DFT results

gas-phase oxidative addition Rh(EtCp)(CO) + Si2H6 → Rh(EtCp)(SiH3)2(CO) by ωB97M-V//ωB97X-D3(BJ) (remark: this method missed its lab check on transition metals' reaction enthalpies) => ΔrH(298 K) -262.3 kJ mol⁻¹, reaction Gibbs free energy (T = 100 °C, p = 1 bar) -193.4 kJ mol⁻¹, reaction Gibbs free energy (T = 200 °C, p = 1 bar) -174.5 kJ mol⁻¹, reaction Gibbs free energy (T = 300 °C, p = 1 bar) -155.7 kJ mol⁻¹, reaction Gibbs free energy (T = 400 °C, p = 1 bar) -136.9 kJ mol⁻¹
a-InGaO (In:Ga = 2:1), O vacancy (charge +1; the missing O was bonded to 2 In and 2 Ga; nearest metals Ga at 1.8 Å, Ga at 1.9 Å, In at 2.6 Å, In at 2.9 Å and Ga at 3.4 Å) by r²SCAN (remark: not checked against measurements; a learned potential made the glass; this form is never the stable one in HSE06) => rms width of the whole ESR spectrum from In, Ga and H hyperfine coupling 66.2 mT, standard deviation of the full EPR spectrum due to In, Ga and H hyperfine splittings excluding the largest-contributing nucleus 15.9 mT, PR_spin (fraction of cell, ≈180 atoms) 0.041
monoclinic hafnium dioxide in P2_1/c, Cr at the Hf position (Cr_Hf), charge -1, spin 3/2, about C1 symmetry, nucleus: O with 1 Cr at 2.04 Å and 2 Hf at 2.05 to 2.12 Å, 2.04 Å from the atom with the most spin by PBEsol on HSE06 geometries => isotropic hyperfine parameter a for ¹⁷O 3.60 MHz, anisotropic part b of the ¹⁷O hyperfine interaction (A∥ = a_iso + 2b) 1.45 MHz, CQ(¹⁷O) -2.68 MHz, spin density integrated over the atom's Voronoi cell 0.019 electrons
Ru(0001) (clean surface), reaction Ru(dmpd)2 → C14H21Ru* + H* (by C-H scission; Ru(dmpd)2 = bis(2,4-dimethylpentadienyl)ruthenium) at a full inhibitor layer of aniline (bound by aniline → C6H6N* + ½ H2; 1.9 per nm²), less one molecule per cell,, surface cell area 1.57 nm² by r²SCAN+rVV10 => Bader charge of the reacting Ru atom at the transition state 0.10 e, Bader charge of the reacting C atom at the transition state -0.31 e, Bader charge of the reacting H atom at the transition state -0.06 e
initially bare bixbyite In2O3(111), after replacing 1.7 O per nm² by S, 1.78 nm² cell by r²SCAN+rVV10 => Ev of the slab's upper half relative to E_vac -6.54 eV, conduction band minimum of the slab's upper half relative to vacuum -5.29 eV
bare Co(0001) slab, surface Co atom (bonded to 9 Co, and to P of the adsorbate; 0.1 Å above the adsorbate-free surface's top heavy atom) beside reacted PH3 (split into PH2 (on Co) and H (on Co)), adsorbed at an areal density of 1.19/nm² by r²SCAN ΔSCF on r²SCAN+rVV10 geometries (remark: its lab check passed, but had no case like this; other products may be lower; about the mean of a spin-split line) => Co 2p3/2 binding energy shift relative to the substrate peak -0.04 eV, Co 2p3/2 CLS in the initial-state approximation, relative to the substrate peak -0.12 eV, final-state contribution to the Co 2p3/2 core-level shift relative to the substrate peak 0.08 eV
a-InZnO (In:Zn = 1:1), O atom (bonded to 3 In and 1 Zn; 2.62 Å from the defect) at interstitial H (charge -1; as H on metal; nearest metals Zn at 1.6 Å, Zn at 1.8 Å, In at 2.6 Å, In at 2.8 Å and Zn at 3.2 Å) by HSE06 on r²SCAN geometries (remark: such values missed their lab check; a learned potential made the glass; usually not the lowest form at this charge; includes a lasting rearrangement of the glass) => ¹⁷O QCC (C_Q) -2.10 MHz
gaseous Ir(hfac)(CO)2, hfac: hexafluoroacetylacetonato by PBE0-D3(BJ) => electric dipole moment 0.81 D, energy of the highest occupied molecular orbital -7.57 eV, computed energy difference between the LUMO and the HOMO 4.36 eV, ZPVE 226.3 kJ mol⁻¹, entropy at 298 K and standard pressure 555 J/(mol K), harmonic frequency of the strongest IR band 2123 cm^-1
a-Si3N4 slab terminated by NH2 (4.3 nm⁻²) and NH (4.3 nm⁻²), reaction [C5H7O2]* + Ru(tmm)(CO)3 → [C5H7O2]Ru(tmm)(CO)2* + CO (Ru(tmm)(CO)3 = tricarbonyl(trimethylenemethane)ruthenium) at a full inhibitor layer of acetylacetone (enol) (bound by Hacac + NH2* → C5H7O2* + NH3; 3.4 per nm²), less one molecule per cell,, surface cell area 1.16 nm² by rev-vdW-DF2//r²SCAN+rVV10 (remark: not checked against measurements; its edge-sharing tetrahedra may be unusually reactive; one patch of a glass that a learned potential made; the slab has a lower form) => adsorbed-product state energy with respect to the isolated reactants 0.59 eV, reaction energy from the separated reactants to the separated products 0.76 eV
near-interface oxygen vacancy in a-HfO2/a-InGaZnO4, at a depth of 5.2 Å in amorphous InGaZnO4 from interface 2, with 1 Ga and 2 In nearest neighbors, EF = E_VBM of a-InGaZnO4, relative to molecular O2 by HISS (remark: one site in one model; not checked against measurements) => formation energy of the defect with charge q = 0 3.76 eV
the gas-phase dissociative electron attachment e⁻ + C2HCl3 → CCl2CCl⁻ + H, parent molecule: trichloroethylene by B2GP-PLYP-D3(BJ)//ωB97X-D3(BJ) (remark: not checked against measurements) => thermodynamic threshold energy at 0 K 2.10 eV
Si(001)-(2×1)-H surface with SB steps (unrebonded), reaction Cl(g) + H* → HCl(g) (abstraction by a radical) at a surface Si atom at a step's edge, 4.73 nm² supercell by r²SCAN+rVV10 (remark: this method missed its lab check on barriers; a barrierless path may exist; an electron probably moves on adsorption; other bonds change too; the surface has already gained unpaired spins) => activation energy from the adsorbed state 1.01 eV